Computed values

Crystal & Symmetry & System & Functional & Remark & Result \\
\hline
reduced-density amorphous InGaZnO4 (ρ = 5.53 g cm⁻³) & - & Ga atom (bonded to 4 O at 1.79 to 1.92 Å), defect-free quenched configuration #8 & HSE06 on r2SCAN geometries & such values missed their lab check; a learned potential made the glass & quadrupole coupling C_Q of ⁷¹Ga 27.2 MHz \\
ScAl & Pm-3m & O trapped at a vacancy of Sc, O next to 2 Al and 3 Sc & RPBE on rescaled r2SCAN geometries & not checked against measurements; a site further from the vacancy may bind it more & binding energy of interstitial O to the vacancy (positive if they attract, without zero-point energy) -0.01 eV; binding energy of interstitial O to the vacancy (positive if they attract, with zero-point energy from r2SCAN) -0.02 eV \\
Ir & Fm-3m & freestanding 2.32 nm thick membrane with (110) surface orientation, made, 17 ML thick & RPBE on rescaled r2SCAN geometries & not checked against measurements & excess energy over the bulk crystal (0 K) 0.206 eV/atom; excess energy per nominal surface area (0 K) 2.62 J/m² \\
free pair of neutral palladium and iodine atoms & - & ΔE = E_pair − ΣE_atom, lowest electronic state identified & scalar-relativistic PBE0 & not checked against measurements & interaction energy (0.35 Å apart) 9088.7 eV; interaction energy (0.4 Å apart) 6296.9 eV; interaction energy (0.45 Å apart) 4564.1 eV; interaction energy (0.5 Å apart) 3394.6 eV; interaction energy (0.6 Å apart) 1929.1 eV; interaction energy (0.7 Å apart) 1114.9 eV \\
SiO2 on Si(110) & - & O atom (bonded to 1 H at 1.00 Å and 2 Si at 1.74 Å; bonded to the added H; 2.6 Å into the amorphous SiO2 from the interface) at interstitial H (charge +1; 3.0 Å into the amorphous SiO2 from the interface) in a stack & r2SCAN ΔSCF on HSE06 geometries & atoms' shifts narrowly missed their lab check; one small model of the interface & core-level O 1s binding-energy shift (relative to the same atom without the defect) 3.58 eV \\
gas-phase reaction HfCpCl3 + cyclo[NHSiH2NHSiH2] → Hf(NHSiH2NHSiH2(cyclo[CHCHCHCHCH]))Cl3 & - & second reactant: a molecular model of a silazane ring of two Si; surface modeled: silicon nitride & transition-state theory with Eckart tunneling on ωB97M-V//ωB97X-D3(BJ) & not checked against measurements; another of the model's groups binds in the highest saddle, which may lie too low; a structure keeps a stray imaginary mode & log10 of the rate constant in cm³ molecule⁻¹ s⁻¹ (100 °C, high-pressure limit) -28.7; log10 of the rate constant in cm³ molecule⁻¹ s⁻¹ (200 °C, high-pressure limit) -26.2; log10 of the rate constant in cm³ molecule⁻¹ s⁻¹ (300 °C, high-pressure limit) -24.5; log10 of the rate constant in cm³ molecule⁻¹ s⁻¹ (400 °C, high-pressure limit) -23.3 \\
SiO2/4H-SiC (polar faces, model 4) & - & mean line of the regular Si atoms inside the amorphous SiO2 in a stack & PBEsol on HSE06 geometries & one small model of the interface; the frozen core made Si's shifts 12% too large in test molecules & standard deviation over atoms of the initial-state Si 2p shift 0.20 eV \\
an isolated pair of neutral Cs and W atoms & - & lowest electronic state found, classical scattering by the repulsive part of the potential, by centre-of-mass energy & scalar-relativistic CCSD(T) & not checked against measurements; less sure, as one determinant describes the pair poorly & momentum-transfer cross section (at 100 eV) 5.96 Å²; momentum-transfer cross section (at 300 eV) 3.84 Å² \\